Calculated properties

With r2SCAN+rVV10, we obtain for CaI2 (Pbcn, orthorhombic) (temperature: 300) a maximum directional lattice thermal conductivity at 300 K from the Boltzmann transport equation with r2SCAN of 0.91 W/mK, a r2SCAN BTE phonon thermal conductivity κph in the direction of poorest heat conduction at 300 K of 0.80 W/mK, a ratio of κL in the most conductive direction to that in the least conductive at 300 K (Boltzmann transport, r²SCAN) of 1.14, an isotopically pure average lattice thermal conductivity at 300 K (r2SCAN, BTE) of 0.85 W/mK, an average frequency-normalised phonon broadening at 300 K from r2SCAN including dispersion interactions of 2.9 % and a wave-like tunneling fraction of the lattice thermal conductivity at 300 K from r2SCAN with van der Waals corrections of 14 %.
With r2SCAN+rVV10, we obtain for As2BeK2Zn (Pmmn, orthorhombic) a wavenumber of the lowest optical phonon at the Γ point of 56 cm⁻¹ and a top of the phonon spectrum at Γ with the LO–TO correction applied of 565 cm⁻¹.